Simulation summary

| Crystal | Space group | Case | Functional | Remark | Result |
|---|---|---|---|---|---|
| Ba2LaPtO6 | Fm-3m, cubic | - | HSE | - | sizes of the largest moments within atomic spheres (Pt) 0.47 μB |
| Ba3Mg2Sb4 | C2/m, monoclinic | hole transport | HSE06+SOC | - | Seebeck coefficient at 600 K (doping 1e+21 per cm³) 27 μV/K |
| Mg2MoO4(SeO3) | P2_1, monoclinic | - | r²SCAN | - | rms displacement at 298 K (Mg, a) 0.087 Å; rms displacement at 298 K (Mg, b) 0.101 Å; rms displacement at 298 K (Mg, c) 0.090 Å; rms displacement at 298 K (Mo, a) 0.084 Å; rms displacement at 298 K (Mo, b) 0.104 Å; rms displacement at 298 K (Mo, c) 0.075 Å |
| 2H-WS2 | P63/mmc | holes | HSE06+SOC | - | highest power factor over relaxation time (300 K) 5.5 ×10¹⁰ W/(m K² s); highest power factor over relaxation time (600 K) 16 ×10¹⁰ W/(m K² s) |
| Hf2AuIn | P4/mmm, tetragonal | - | r²SCAN | - | field gradient Vzz (Au) -22.5 ×10²¹ V/m²; field gradient's asymmetry (Au) 0.00 |
| monoclinic Ga2O3 | - | O vacancy adjacent to a Sn-on-Ga substitution | r²SCAN | - | binding energy (positive if they attract) (Sn_Ga(+1) + v_O(0) → Sn_Ga–v_O(+1)) 0.45 eV |
| PtCu2 | C2/m | - | r²SCAN | - | field gradient Vzz (Pt) 5.50 ×10²¹ V/m²; field gradient's asymmetry (Pt) 0.24 |
| Zr4IrPd | P4/mcc, tetragonal | - | r²SCAN | - | quadrupole coupling size (Ir) 427 MHz; highest NQR line (Ir) 214 MHz |
| HgMn2SnCl8 | P2/m | - | r2SCAN+U+rVV10 | - | field gradient Vzz (Hg) 8.23 ×10²¹ V/m²; field gradient's asymmetry (Hg) 0.66; quadrupole coupling size (Hg) 77.0 MHz; highest NQR line (Hg) 41.2 MHz |
| MgHfPt2 | Cmcm, orthorhombic | - | r²SCAN | - | quadrupole coupling size (Hf) 810 MHz; highest NQR line (Hf) 168 MHz; field gradient Vzz (Pt) -4.47 ×10²¹ V/m²; field gradient's asymmetry (Pt) 0.33 |
| Ge3As2P | C2/m | - | r2SCAN+SOC | The undoped crystal's own electrons and holes change the coefficient by 10 μV/K or more up to 10¹⁸ per cm³ at 600 K and up to 10¹⁹ at 900 K, and the second set's often at heavier doping and lower temperature too. Those values hang on the gap, and on giving electrons and holes the same relaxation time. r2SCAN usually makes a gap too narrow. HSE06 gives these bands a gap of 0.98 eV | undoped Seebeck coefficient (best conducting, 300 K) 809 μV/K; undoped Seebeck coefficient (second, 300 K) -444 μV/K |
| langasite-type Ca3Al3NbSi2O14 | - | Ti-on-Nb substitution, in the growth that favours it most | r2SCAN with HSE06 band edges | further charges may be stable | formation energy with Fermi level in mid gap 0.27 eV |
| Ta2V3Si | P6_3/mmc, hexagonal | neutral Ta vacancy, Ta-rich | r²SCAN | ends as V on Ta's site beside a vacancy of V | formation energy 2.97 eV |
| Y6Pd5Pt | Cmmm, orthorhombic | - | r²SCAN | - | field gradient Vzz (Pt) -1.27 ×10²¹ V/m²; field gradient's asymmetry (Pt) 0.05 |
| La(001)/LaScO3(010) (orthorhombic perovskite type) | - | - | r2SCAN+rVV10 with HSE06 band edges | - | electron barrier 1.61 eV |
| AgAuF3 | Pmmn | - | r²SCAN | - | field gradient Vzz (Au) -9.81 ×10²¹ V/m²; field gradient's asymmetry (Au) 0.08; quadrupole coupling size (Au) 130 MHz; highest NQR line (Au) 64.9 MHz |
| SrAgSeF | P4/nmm, tetragonal | - | HSE06+SOC | - | undoped carriers of each sign (900 K) 2.6e+14 per cm³ |
| Bi4In2S9 | P-3c1, trigonal | S self-interstitial | r2SCAN+rVV10 with HSE06 band edges | further charges may be stable | transition level above valence band (0/-2) 0.69 eV; transition level below conduction band (0/-2) 0.56 eV |
| BaSr5 | C2/m, monoclinic | - | r²SCAN | - | volume 58.0 Å³ per atom |
| LaFeBC | P4/nmm, tetragonal | - | r2SCAN+SOC | - | magnetic anisotropy constant 0.10 MJ/m³; magnetic anisotropy energy 0.037 meV per magnetic atom |
| AgRhSe4 | P2/m, monoclinic | - | r²SCAN | - | daylight through a 10 nm film 29 % |
| Na2Ag3OsO6 | C2/m, monoclinic | - | r²SCAN | - | field gradient Vzz (Os) -28.9 ×10²¹ V/m²; field gradient's asymmetry (Os) 0.17 |
| NbFeIrAl | F-43m, cubic | - | r2SCAN+SOC | - | orbital moments (spins along c, Fe) 0.033 μB; orbital moments (spins along c, Ir) 0.024 μB; orbital moments (spins along a, Fe) 0.027 μB; orbital moments (spins along a, Ir) 0.010 μB |
| BaW2TeO9 | P2_1, monoclinic | O self-interstitial, in the growth that favours it most | r2SCAN with HSE06 band edges | further charges may be stable | formation energy with Fermi level at valence band top (charge +3) -1.17 eV |
| Sc3PtGe3 | C2/m, monoclinic | - | r²SCAN | - | field gradient Vzz (Pt) 18.9 ×10²¹ V/m²; field gradient's asymmetry (Pt) 0.22 |
| La3IrIn5 | P-62m, hexagonal | - | r²SCAN | - | quadrupole coupling size (Ir) 115 MHz; highest NQR line (Ir) 57.7 MHz |
| KSmTe2 | R-3m, rhombohedral | - | r2SCAN+SOC | - | undoped Seebeck coefficient (600 K) -14 μV/K |
| Tl5AuCl8 | I-4, tetragonal | - | r2SCAN+rVV10 | - | field gradient Vzz (Au) 1.59 ×10²¹ V/m²; field gradient's asymmetry (Au) 0.00; quadrupole coupling size (Au) 21.0 MHz; highest NQR line (Au) 10.5 MHz |
| CrNi2Pd | P4/mmm, tetragonal | - | r2SCAN+SOC | - | magnetic anisotropy constant 0.084 MJ/m³; magnetic anisotropy energy 0.026 meV per magnetic atom |
| monolayer PbI2 on NbC(100) | - | - | r2SCAN+rVV10 with HSE06 band edges | this method failed a lab check: a barrier's change between two contacts, against spectra | electron barrier -0.574 eV |
| orthorhombic Y3Ge4(001) on top of cubic Cu3NbS4(110) | - | - | r2SCAN+rVV10 | this method failed a lab check: work of separation | work of separation 1.35 J/m² |
| Sc2Co2In | Immm, orthorhombic | - | r2SCAN+SOC | - | orbital moments (spins along a, Sc) -0.008 μB |